Calculated properties

Within r2SCAN+rVV10, a (001) slab of anti-K2NiF4-type Ba4Bi2O is found to have a valence band maximum below the vacuum level of 3.07 eV. The (110) surface of zinc-blende AlP (F-43m) was studied in r²SCAN, where its valence band maximum below the vacuum level equals 5.96 eV.